{"formula": "K2Y2UTe6", "sg": "C2/m, monoclinic", "xc": "r²SCAN+rVV10", "sizes of spin moments (with spin-orbit coupling, U) [μB]": 2.02}
{"formula": "CsLiFeS2", "sg": "Cmme, orthorhombic", "xc": "r²SCAN", "electron density of states mass [m_e]": 7.0, "effective density of conduction states at 300 K [per cm³]": 4.7e+20, "distance to the next conduction band of its spin [eV]": 0.20, "hole mass [m_e]": 9.4, "hole density of states mass [m_e]": 13, "effective density of valence states at 300 K [per cm³]": 1.1e+21}